Simulation summary

Within GAM, Hf_{Zr} in Zr2TiSn (P4/mmm, no. 123) (site fraction 1/16) is found to have a density of states within about 0.4 eV of the Fermi energy of 1.357 states/eV per atom.
Within r2SCAN, Ag_{Cu} in Co4Cu (P-6m2, no. 187) (with 25% silver) is found to have a density of states within about 0.4 eV of the Fermi energy of 0.788 states/eV per atom, a spin polarization around the Fermi energy of -66.34 %, a total magnetic moment per cell of 28.09 μ_B and a max. atomic spin moment m_s of 1.895 μ_B.
As_{S} (next to 3 Cr and 1 Ni) in Cr4NiGaS8 (I-4m2, no. 119) (site fraction 1/16) was studied in PBEsol, where its density of states within about 0.4 eV of the Fermi energy equals 0.421 states/eV per atom, its spin polarization around the Fermi energy equals 33.52 %, its total magnetic moment per cell equals 20.12 μ_B and its max. atomic spin moment m_s equals 2.650 μ_B.
Within r2SCAN, Ti2GeN (P63/mmc) is found to have a density of states within about 0.4 eV of the Fermi energy of 0.524 states/eV per atom.
Within PBEsol, Au_{Pt}[0] (next to 2 Au and 10 Pt) in Pt8Au (I4/mmm, no. 139) (supercell of 27 atoms) is found to have a density of states within about 0.4 eV of the Fermi energy of 1.404 states/eV per atom.
P substituting for Se (site 2 of 4) in TaMo4S6Se4 (Cm) (1 in 8) was studied in rVV10, where its density of states within about 0.4 eV of the Fermi energy equals 0.338 states/eV per atom.
Within LDA, a neutral W-on-Pt antisite (site 2 of 2) in WPt3 (Pmmn) (32-atom cell) is found to have a density of states within about 0.4 eV of the Fermi energy of 0.652 states/eV per atom.
Within PBEsol, Cd_{Ca} in Sr3Ca2Al5Sn (P-6m2, no. 187) (with 16.7% cadmium) is found to have a density of states within about 0.4 eV of the Fermi energy of 0.462 states/eV per atom.
Within HSE03, Al_{Sn} (site 2 of 2) in ZrNbSn2S8 (Pm, no. 6) (site fraction 1/8) is found to have a density of states within about 0.4 eV of the Fermi energy of 0.169 states/eV per atom.
Within HSE06, YSc4Hf (Amm2, no. 38) is found to have a density of states within about 0.4 eV of the Fermi energy of 1.145 states/eV per atom.
Ag_{Rh} in Y3IrRhPtZn3 (P3, no. 143) (site fraction 1/6) was studied in HISS, where its density of states within about 0.4 eV of the Fermi energy equals 0.447 states/eV per atom.
Within r2SCAN, Pd_{Sc}[0] (site 1 of 2) in Sc3NbPd12 (P4/mmm, no. 123) (supercell of 32 atoms) is found to have a density of states within about 0.4 eV of the Fermi energy of 0.484 states/eV per atom.
Zr substituting for Ti in L12 TiIr3 (Pm-3m) (1 in 8) was studied in MS-PBEl, where its density of states within about 0.4 eV of the Fermi energy equals 0.715 states/eV per atom.
V_{Ni}[0] in Ni2B (dinickel boride) (Fm-3m, no. 225) (supercell of 24 atoms) was studied in SCAN, where its density of states within about 0.4 eV of the Fermi energy equals 0.344 states/eV per atom.
Within r2SCAN, Ca4In2Ga2P3N (I4mm, no. 107) (remark: doubtful) is found to have a density of states within about 0.4 eV of the Fermi energy of 0.232 states/eV per atom.
Nb_{Hf} (6-fold site) in Hf2Ir (Fd-3m, no. 227) (site fraction 1/16) was studied in HISS, where its density of states within about 0.4 eV of the Fermi energy equals 0.592 states/eV per atom.
Ta_{Zr}[0] in Zr4TaN4 (I4/m, no. 87) (supercell of 36 atoms) was studied in optPBE-vdW, where its density of states within about 0.4 eV of the Fermi energy equals 0.329 states/eV per atom.
Cr_{Nb} (4-fold site) in Nb5Si3 (pentaniobium trisilicide) (Fmmm, no. 69) (site fraction 1/20) was studied in mBEEF, where its density of states within about 0.4 eV of the Fermi energy equals 0.392 states/eV per atom, its spin polarization around the Fermi energy equals 7.98 %, its total magnetic moment per cell equals 1.911 μ_B and its max. atomic spin moment m_s equals 2.564 μ_B.
Within r2SCAN, Sc3TiNi2Pd2 (F222) is found to have a density of states within about 0.4 eV of the Fermi energy of 0.798 states/eV per atom.
Within PBEsol, Ca_{Ba} (site 1 of 2) in Ba3Hf2InO9 (P-3m1, no. 164) (site fraction 1/6) is found to have a density of states within about 0.4 eV of the Fermi energy of 0.772 states/eV per atom.
Within LDA, Ni_{Ir} in MgIrCuAl (F-43m, no. 216) (site fraction 1/8) (remark: doubtful) is found to have a density of states within about 0.4 eV of the Fermi energy of 0.373 states/eV per atom.
Within HISS, Sr2ZrAlO6 (Fm-3m) is found to have a density of states within about 0.4 eV of the Fermi energy of 0.361 states/eV per atom.
La5PdCu2 (Fmmm, no. 69) was studied in PBEsol, where its density of states within about 0.4 eV of the Fermi energy equals 1.256 states/eV per atom.
Within r2SCAN, V_{Se}[0] (site 1 of 3) in ordered Hf0.5Ti0.5Se1.5Te0.5 (Pm, no. 6) (supercell of 24 atoms) is found to have a density of states within about 0.4 eV of the Fermi energy of 0.462 states/eV per atom.